Computed values

| Crystal | Case | Theory | Remark | Result |
|---|---|---|---|---|
| disordered RuO2 on Ru(0001) with an OH density of 3.8 nm⁻² (ruthenium native-oxide model) | reaction O-H* + WF6 → O-WF5* + HF, surface cell area 1.57 nm² | RPBE//r2SCAN+rVV10 | r2SCAN+rVV10 missed its lab check on barriers; a lower path may exist; its electronic state is in doubt; one patch of a glass that a learned potential made | transition-state energy (relative to the separated reactants) 0.98 eV |
| bare W(110) surface | reaction HfCp(NMe2)3 → C11H22HfN3* + H* (by C-H scission; HfCp(NMe2)3 = (cyclopentadienyl)tris(dimethylamido)hafnium) at a full inhibitor layer of trimethoxy(phenyl)silane (bound by SiPh(OMe)3 → SiC9H13O3* + ½ H2; 1.3 per nm²), surface cell area 1.48 nm² | rev-vdW-DF2//r2SCAN+rVV10 | not checked against measurements | transition-state energy (relative to the separated reactants) -0.11 eV; activation barrier (from the adsorbed state) 0.93 eV; shift of the transition-state energy by the inhibitor (inhibited less uninhibited surface, each at its best site) 2.56 eV |
| OH-terminated amorphous HfO2 (6.7 OH nm⁻²) | reaction O-H* + HfCp(NMe2)3 → O-Hf(C5H5)(NMe2)2* + HNMe2 (HfCp(NMe2)3 = (cyclopentadienyl)tris(dimethylamido)hafnium) at a full inhibitor layer of bis(dimethylamino)dimethylsilane (bound by SiMe2(NMe2)2 + H* → SiC4H12N* + C2H7N; 1.7 per nm²), less one molecule per cell,, surface cell area 1.19 nm² | r2SCAN+rVV10 | not checked against measurements; from a constrained structure, not a true saddle; one patch of a glass that a learned potential made | transition-state energy (relative to the separated reactants) -0.91 eV; activation barrier (from the adsorbed state) 0.52 eV; shift of the transition-state energy by the inhibitor (inhibited less uninhibited surface, each at its best site) 0.82 eV |
| amorphous Si3N4 with surface densities of 4.3 NH2 and 4.3 NH per nm² | reaction N-H* + HfCl4 → N-HfCl3* + HCl at a full inhibitor layer of CF3COOH (bound by CF3COOH + NH2* → C2O2F3* + NH3; 3.4 per nm²), less one molecule per cell,, surface cell area 1.16 nm² | r2SCAN+rVV10 | not checked against measurements; its edge-sharing tetrahedra may be unusually reactive; one patch of a glass that a learned potential made; the slab has a lower form | transition-state energy (relative to the separated reactants) -0.14 eV; activation barrier (from the adsorbed state) 0.89 eV; shift of the transition-state energy by the inhibitor (inhibited less uninhibited surface, each at its best site) 1.15 eV; reaction energy (from the separated reactants to the adsorbed products) -0.35 eV; reaction energy (from the separated reactants to the separated products) 0.05 eV |
| OH-terminated amorphous Al2O3 (7.2 OH nm⁻²) | reaction [C6H4N3]* + MoO2Cl2 → Cl* + [C6H4N3]MoO2Cl at a full inhibitor layer of benzotriazole (bound by benzotriazole + OH* → C6H4N3* + H2O; 3.6 per nm²), less one molecule per cell,, surface cell area 1.11 nm² | r2SCAN+rVV10 | not checked against measurements; from a constrained structure, not a true saddle; one patch of a glass that a learned potential made; the slab has a lower form | transition-state energy (relative to the separated reactants) 0.48 eV; activation barrier (from the adsorbed state) 1.80 eV |
| phosphosilicate glass with one P to eight Si (modelled as Si32P4O74) | reaction Si-O + NH3 → Si-NH2 + H-O of one molecule with one Si-O bond, at one 1.62 Å bond picked as typical, with the attacked Si bonded to 4 O, and the leaving O to 2 Si at an angle of 131° to the bond | PBE0-D3(BJ) on r2SCAN+rVV10 geometries | barely checked against measurements; the glass is a bond-switching model; probably about 0.2 eV too low, to judge by coupled cluster on molecules | transition-state energy (relative to the free gas and the empty glass) 1.64 eV; activation barrier (from the molecule's lowest state beside the bond) 1.85 eV |
| bare Co(0001) surface | reaction Ru(tmm)(CO)3 → C7H5O3Ru* + H* (by C-H scission; Ru(tmm)(CO)3 = tricarbonyl(trimethylenemethane)ruthenium) at a full inhibitor layer of (dimethylamino)trimethylsilane (bound by SiMe3(NMe2) → SiC5H14N* + ½ H2; 2.0 per nm²), less one molecule per cell,, surface cell area 1.47 nm² | r2SCAN+rVV10 | not checked against measurements; an unconfirmed saddle | transition-state energy (relative to the separated reactants) -2.39 eV; activation barrier (from the adsorbed state) 0.74 eV; shift of the transition-state energy by the inhibitor (inhibited less uninhibited surface, each at its best site) 0.00 eV |
| bare Mo(110) surface | reaction Hf(NMe2)4 → C8H23HfN4* + H* (by C-H scission; Hf(NMe2)4 = tetrakis(dimethylamido)hafnium) at a full inhibitor layer of bis(dimethylamino)dimethylsilane (bound by SiMe2(NMe2)2 → SiC6H17N2* + ½ H2; 2.0 per nm²), surface cell area 1.54 nm² | r2SCAN+rVV10 | not checked against measurements; an unconfirmed saddle; the inhibitors move aside, over an unknown barrier | transition-state energy (relative to the separated reactants) 1.00 eV; activation barrier (from the adsorbed state) 1.68 eV; shift of the transition-state energy by the inhibitor (inhibited less uninhibited surface, each at its best site) 4.25 eV |
| amorphous SiO2 with 4.1 OH per nm² | reaction [C2H3O2]* + MoF6 → F* + [C2H3O2]MoF5 at a full inhibitor layer of acetic acid (bound by AcOH + OH* → C2H3O2* + H2O; 3.4 per nm²), less one molecule per cell,, 1.45 nm² cell | r2SCAN+rVV10 | not checked against measurements; from a constrained structure, not a true saddle; one patch of a glass that a learned potential made; the slab has a lower form | transition-state energy (relative to the separated reactants) 0.32 eV; activation barrier (from the adsorbed state) 0.73 eV |
| clean TiN(100) | reaction Ru(EtCp)(dmpd) → Ru(dmpd)* + EtCp* (Ru(EtCp)(dmpd) = (2,4-dimethylpentadienyl)(ethylcyclopentadienyl)ruthenium) at a full inhibitor layer of trimethoxy(propyl)silane (bound by Si(nPr)(OMe)3 → SiC5H13O2* + CH3O*; 1.7 per nm²), surface cell area 1.78 nm² | optB88-vdW//r2SCAN+rVV10 | not checked against measurements; from a constrained structure, not a true saddle | transition-state energy (relative to the separated reactants) 2.49 eV; shift of the transition-state energy by the inhibitor (inhibited less uninhibited surface, each at its best site) 2.30 eV |
| Si(100) (2×1) reconstructed surface with every dimer atom capped by one H | reaction Mo(PhEt)2 → Mo(PhEt)* + PhEt (with further changes of bonds; Mo(PhEt)2 = bis(ethylbenzene)molybdenum), surface cell area 1.18 nm² | rev-vdW-DF2//r2SCAN+rVV10 | r2SCAN+rVV10 missed its lab check on barriers; a lower path may exist; a structure isn't fully relaxed; from a constrained structure, not a true saddle | transition-state energy (relative to the separated reactants) 1.40 eV |
| hydroxylated monoclinic ZrO2(-111), with 4.5 bridging OH per nm² | reaction O-H* + HfCp(NMe2)3 → O-Hf(C5H5)(NMe2)2* + HNMe2 (HfCp(NMe2)3 = (cyclopentadienyl)tris(dimethylamido)hafnium), 1.33 nm² cell | rev-vdW-DF2//r2SCAN+rVV10 | r2SCAN+rVV10 missed its lab check on barriers | transition-state energy (relative to the separated reactants) -0.84 eV |